Simulation summary

Compound  Functional  Remark  Result
amorphous B$_{0.45}$N$_{0.45}$H$_{0.1}$ (2.559 g/cm3)  r2SCAN+rVV10  a learned potential made the glass  Young's modulus 276 GPa; mean coordination 3.31; mean bond length 1.489 Å; formation energy -0.856 eV/atom; pressure 5.1 GPa
amorphous B65N35 at 2.966 g/cm³  r2SCAN+rVV10  a learned potential made the glass  Young's modulus 526 GPa; mean coordination 4.30; mean bond length 1.633 Å; formation energy -0.497 eV/atom; pressure 6.6 GPa
amorphous Si11As6Se83  r2SCAN with HSE06's shift  a learned potential made the glass; this method failed a lab check: Tauc gap, between like materials  calculated Tauc gap 1.81 eV
amorphous S$_{76}$Ge$_{24}$  r2SCAN+D3  a learned potential made the glass  calculated gap without tail states 2.47 eV
amorphous Si$_{0.7}$Al$_{0.3}$O$_{1.02}$N$_{0.55}$  r2SCAN+rVV10  a learned potential made the glass  density 2.816 g/cm³; Young's modulus 147 GPa; mean coordination of the cations 4.07; mean bond length 1.722 Å; formation energy -2.27 eV/atom
amorphous SiO$_2$-La$_2$O$_3$-TiO$_2$-ZrO$_2$ (molar ratio 71.4:9.9:12.1:6.6)  r2SCAN+rVV10  a learned potential made the glass  density 3.389 g/cm³; Young's modulus 65.2 GPa; mean coordination of the cations 4.71; mean bond length 1.924 Å; formation energy -3.18 eV/atom
amorphous Te$_{83}$Sb$_{12}$Sn$_5$  r2SCAN+rVV10  a learned potential made the glass  density 5.886 g/cm³; Young's modulus 20.5 GPa; mean coordination 2.62; mean bond length 2.913 Å; formation energy 0.0554 eV/atom
amorphous Ge50Bi40Ba10 oxide  r2SCAN with HSE06's shift  a learned potential made the glass  calculated Tauc gap 4.00 eV; refractive index at 633 nm 2.001
amorphous S$_{28.6}$As$_{27}$Te$_{26.4}$Si$_{18}$  DFT-HSE06  a learned potential made the glass  calculated gap without tail states 2.06 eV
amorphous B$_{0.45}$C$_{0.05}$N$_{0.4}$H$_{0.1}$ (2.497 g/cm3)  DFT-r2SCAN  a learned potential made the glass  static dielectric constant 7.51
amorphous C$_{65}$B$_{26}$N$_9$ (2.812 g/cm3)  r2SCAN+rVV10  a learned potential made the glass  pressure 13 GPa
amorphous SiO$_2$-K$_2$O-P$_2$O$_5$-Na$_2$O (molar ratio 66.7:20:8:5.3)  DFT-r2SCAN  a learned potential made the glass  static dielectric constant 5.80